## Y5CuIn4 (P4/mmm), (110) surface, 7.4 Å film
HSE06 results
remark: doubtful: it includes the strain energy of another functional's geometry
surface formation energy: 1.0 J m-2

## honeycomb layered Na3SbCo2O6(010) surface, t_film = 9.1 Å
HISS results
remark: doubtful: it includes the strain energy of another functional's geometry
surface formation energy: 0.9 J m-2

## Mo2CoNi2Si4(10-10) surface (No. 164), t_film = 13.0 Å
LDA results
remark: doubtful: it includes the strain energy of another functional's geometry
surface formation energy: 2.1 J m-2

## VSn2 (P6422), (0001) surface, 4.9 Å film
r2SCAN results
surface formation energy: 0.7 J m-2